First-principles data

Crystal  Symmetry  Theory  Volume per atom [Å³/atom]
CaCd3F8  No. 221  BEEF-vdW  14